Q: What does RPBE//rev-vdW-DF2 give for TiBr4 adsorbed on Al-terminated γ-TiAl(110) precovered with 3.7 CH3CH(CH2)CH3 per nm² (slab cell with a surface area of 1.37 nm²) (remark: the same calculation in rev-vdW-DF2 missed its lab check on clean surfaces; the surface itself rearranges; may include the slab's own magnetism; the program warned about an electronic state; an adsorbed state may be short-lived; may include a further rebuilding of the surface)?
A: The adsorption energy E_ads (negative = bound) is 0.14 eV.

Q: What does r2SCAN give for Co substitution for Si at the (114)[1-10] symmetric tilt GB in C11b-type MoSi2 (most energetically favourable site, 1 impurity atom per 0.81 nm²)?
A: The nearest Si neighbour distance from the Co solute is 2.13 Å, the nearest Mo neighbour distance from the Co solute is 2.57 Å, the q_Bader of the Co solute is -0.91 e, the Hirshfeld magnetic moment of the Co solute is 0.00 Bohr magnetons and the Voronoi cell volume of the Co solute is 12.0 Å3.

Task: estimate the CCSD(T)//ωB97X-D3(BJ) result for the gas-phase dissociative electron attachment e⁻ + AlCl3(py) → AlCl3⁻ + pyridine (py: pyridine) (remark: not checked against measurements).
Answer: minimum energy thermochemically required for the reaction at 0 K 0.45 eV

Task: estimate the HISS result for P on Si's site with added H near the interface of Si3N4 on Si(001) (1.2 Å into the Si from interface 1) (remark: one site in one model; a metastable level in HSE06; the same calculation in HSE06 missed its lab check).
Answer: +2/+1 CTL with respect to the VBM of Si 0.62 eV and +1/0 CTL with respect to the VBM of Si 0.11 eV

Task: estimate the rev-vdW-DF2 result for an antiparallel bilayer of Sb2Te3 in AbCaB CbAcB stacking (stacking listed bottom to top, anions in uppercase) (remark: not checked against measurements).
Answer: energy of the valence band top measured from the vacuum level above -4.895 eV and energy of the conduction band bottom with the top-side vacuum level set to zero -4.459 eV

Task: estimate the r2SCAN result for brittle cleavage along a (100) sheet of Cd solutes occupying Mo lattice sites in molybdenum (#229) (cadmium sheet concentration 2.52/nm², equivalent to 1 in every 4 primitive planar cells, neutral supercell, split at an interlayer distance of 1.58 Å) (remark: r2SCAN probably overstates the clean faces' magnetism).
Answer: rigid decohesion energy at an opening of 0.25 Å 0.367 J/m^2, rigid decohesion energy at an opening of 0.45 Å 0.990 J/m^2, rigid decohesion energy at an opening of 0.65 Å 1.715 J/m^2, rigid decohesion energy at an opening of 0.9 Å 2.609 J/m^2, rigid decohesion energy at an opening of 1.4 Å 4.058 J/m^2 and rigid decohesion energy at an opening of 2.2 Å 5.362 J/m^2

Task: estimate the HSE06 result for an Au atom occupying an Al lattice site in ordered Ga0.25Al0.75P (#215) (atomically ordered alloy).
Answer: maximum stable charge state, q_max 1 e and lowest thermodynamically stable charge state -2 e

Task: estimate the r2SCAN on HSE06 geometries result for the complex formed by a Ga atom occupying an Al lattice site and a C atom occupying an O lattice site in sapphire (aluminum oxide) (charge -1, spin 1/2, about C1 symmetry, nucleus: C with 1 Ga at 1.86 Å and 3 Al at 1.89 to 1.98 Å, part of the defect and with the most spin).
Answer: atomic spin population (Voronoi partitioning) 0.739 electrons

Q: What does binary-encounter-Bethe (BEB) theory on G0W0 levels//ωB97X-D3(BJ) give for gaseous MoCp2Br (name: bromobis(cyclopentadienyl)molybdenum) (remark: not checked against measurements)?
A: The total electron-impact ionization cross section at 8 eV is 0.678 Å², the total electron-impact ionization cross section at 10 eV is 2.14 Å², the total electron-impact ionization cross section at 12 eV is 4.99 Å², the total electron-impact ionization cross section at 15 eV is 9.54 Å², the total electron-impact ionization cross section at 20 eV is 17.1 Å² and the total electron-impact ionization cross section at 30 eV is 27.4 Å².

Task: estimate the r2SCAN+rVV10 result for a gain peak (mostly the O-H stretch of OH bonded to three Y) in the infrared difference spectrum (after less before, reacting groups only, field normal to the surface, 20 cm-1 line width) of the step O-H* + MoO2Cl2 → O-MoO2Cl* + HCl on hydroxylated bixbyite Y2O3(111) surface with 3.1 bridging OH/nm² (1.9 nm² per periodic cell) (remark: such values missed their lab check in r2SCAN+rVV10; the product may have lower forms).
Answer: harmonic vibrational frequency 3823 cm-1

Task: estimate the r2SCAN+rVV10 result for a shorted capacitor of tetragonal (P4mm) BaTiO3 (001) on SrO-ended SrRuO3(001) and under Pt(001) (17 cation planes thick, ending in TiO2, cubic perovskite SrRuO3 and fcc Pt strained to fit the film, abrupt single-domain model, polarized away from the top interface, reached by spontaneous reversal from the opposite polarity, planes counted from the interface that the polarization points away from) (remark: not checked against measurements).
Answer: LDOS at EF (cation plane 13) 0.00038 per eV per cation, LDOS at EF (cation plane 14) 2.9e-05 per eV per cation, LDOS at EF (cation plane 15) 0.0048 per eV per cation, LDOS at EF (cation plane 16) 0.0011 per eV per cation and LDOS at EF (cation plane 17) 0.067 per eV per cation

Q: What does LDA on PBEsol geometries give for amorphous solid Ru35Ta65 (rapidly cooled from the liquid state) (remark: a learned potential made the glass)?
A: The density of states at the Fermi energy N(EF) is 0.84 states/(eV atom).